First-principles data

At the r2SCAN level, CeO6OsRa2 (P6_3/mmc) shows a formation energy of -2.6 eV per atom. At the r2SCAN level, MnNi2Zn (Fm-3m) shows a formation energy of -0.3 eV per atom. According to r²SCAN+rVV10, Ag2PdSe (Cmcm) has a formation energy of -0.2 eV per atom. At the r2SCAN level, B5CN4 (Pmma) shows a formation energy of -1.0 eV per atom. At the r2SCAN level, HO2V (I4/m) shows a formation energy of -2.0 eV per atom. At the r²SCAN+U level, Ca2FeLi4O8Si (P-42m) shows a formation energy of -2.5 eV per atom. At the r2SCAN level, BeSi3As2 (Cmc21) shows a formation energy of -0.2 eV per atom. According to r²SCANh, O3SrTi (C2/m) has a formation energy of -3.4 eV per atom. Measurements on O3SrTi (Pm-3m) find a formation enthalpy of -398.9 kcal/mol. According to r2SCAN, Au4Ti5 (P4/nmm) has a formation energy of -0.4 eV per atom. At the r2SCAN level, RaAcS2 (R-3m) shows a formation energy of -2.3 eV per atom. According to r2SCAN, ErRh3Si2 (C2/m) has a formation energy of -1.1 eV per atom. According to r²SCAN+rVV10, Bi2Cs2O12Ta2W (C2/m) has a formation energy of -2.4 eV per atom.